Compound & Symmetry & Case & Theory & Remark & Result \\
\hline
a-InGaZnO4 obtained at a quenching rate of 3 K ps⁻¹ & - & Zn atom (bonded to 4 O; 3.25 Å from the defect) at an O vacancy holding one H (charge +1; as H on metal; the missing O was bonded to 2 In and 1 Ga; nearest metals Ga at 1.8 Å, In at 2.0 Å, In at 2.4 Å, Zn at 3.2 Å and Zn at 3.3 Å) & r²SCAN & such values missed their lab check; a learned potential made the glass; the sign means little, as η is near 1 & ⁶⁷Zn NMR quadrupolar coupling parameter C_Q -16.4 MHz; quadrupolar asymmetry parameter ηQ 0.90 \\
amorphous HfO2 with 6.7 OH per nm² & - & reaction O-H* + Ru(cymene)(chd) → O-Ru(chd)(cymene·H)* (Ru(cymene)(chd) = (1,3-cyclohexadiene)(p-cymene)ruthenium), 1.19 nm² cell, gas at 10 Pa & transition-state theory on r2SCAN+rVV10 & this method missed its lab check on sticking probabilities; a lower path may exist; one patch of a glass that a learned potential made; the product can fall back, so it assumes a further step that takes 1 s; with estimated vibrations & base-10 logarithm of the per-site net rate in s⁻¹ at 150 °C, assuming no competing reactions -15.6; base-10 logarithm of the per-site net rate in s⁻¹ at 250 °C, assuming no competing reactions -14.5; base-10 logarithm of the per-site net rate in s⁻¹ at 350 °C, assuming no competing reactions -14.8; base-10 logarithm of the per-site net rate in s⁻¹ at 450 °C, assuming no competing reactions -15.0 \\
gas-phase reaction RuOF4 + HCl → RuOClF3 + HF & - & - & transition-state theory with Eckart tunneling on r2SCAN-D4//ωB97X-D3(BJ) & the same calculation in ωB97M-V missed its lab check on rates; part of the path wasn't followed, so the barrier may be higher & log10 k at 100 °C (high-pressure limit, k in cm³ molecule⁻¹ s⁻¹) -16.5; log10 k at 200 °C (high-pressure limit, k in cm³ molecule⁻¹ s⁻¹) -15.8; log10 k at 300 °C (high-pressure limit, k in cm³ molecule⁻¹ s⁻¹) -15.2; log10 k at 400 °C (high-pressure limit, k in cm³ molecule⁻¹ s⁻¹) -14.8 \\
MoS2 monolayer on a polar CuInP2Se6 monolayer & - & 2x2 on 1x1, misfit strain in the polar layer, its P away from MoS2, Cu-free side at the interface & rev-vdW-DF2 with spin-orbit coupling & not checked against measurements & valence band offset (MoS2 VBM minus polar-layer VBM) -0.310 eV; MoS2 VBM vs. vacuum below the polar layer -5.659 eV; conduction band offset ΔEc (MoS2 minus polar layer) 0.404 eV; conduction band edge Ec of MoS2 with respect to the vacuum level beneath the polar layer -3.980 eV \\
pristine platinum (111) surface & - & one impact of a neutral 14.3 eV Xe atom, projectile launched 45° from the normal, aimed to miss one top-layer platinum atom by 1.40 Å and another by 1.12 Å, 0 K substrate & RPBE molecular dynamics & not checked against measurements; one trajectory, not a mean & depth of the lowest point of the Xe trajectory below the topmost target atom (negative above it) -1.55 angstrom; greatest recoil energy of any of the slab's atoms 2.52 eV \\
amorphous In-Ga-Zn oxide (In:Ga:Zn = 2:2:1) & - & O atom (of a hydroxyl; neighbours Zn at 1.98 Å (which has 4 O), In at 2.16 Å (5 O); H at 0.983 Å; 0.98 Å from the defect) at interstitial H (charge -1; as a hydroxyl; nearest metals In at 2.5 Å, Zn at 2.5 Å, In at 2.9 Å, Zn at 3.0 Å and In at 3.2 Å) & r²SCAN & not checked against measurements; a learned potential made the glass; metals trap two of the electrons, and in HSE06 such forms are almost never as stable as charge +1; includes a lasting rearrangement of the glass; without the cell's charged background, about 0.2 eV higher per unit of positive charge; with the core hole its sign may differ & O 1s XPS binding energy shift (initial-state approximation) referenced to the mean of all O sites in the defect-free film 0.16 eV; initial-state contribution to the O 1s binding energy shift, referenced to the same atom with no defect present -0.13 eV \\
calcium disilicide & R-3m & vacancy-mediated Si self-diffusion jump, Si(6c) → Si(6c) jump between equivalent sites, d = 3.87 Å, fractional displacement (0, 1, 0), site with nearest neighbor Si at 2.43 Å & r2SCAN + a wind-force scattering model & this method missed its lab check; the scattering model may not suit this case; may be far off, as the crystal has few carriers; the jump passes through an intermediate minimum & K (= Z*w·ρ, j ∥ jump direction, negative along the electron flow) -231 μΩ-cm \\
Sn-doped Nb(110) (one substitutional Sn in the topmost layer) & - & - & rev-vdW-DF2 & - & height of the tin atom over the uppermost atoms of the pristine surface 0.36 angstrom; Sn displacement from the ideal lattice site 0.36 angstrom; nearest-neighbor Sn–Nb distance 3.00 angstrom; net charge on tin (Bader partitioning) -0.66 e; maximum displacement of the host atoms 0.14 angstrom \\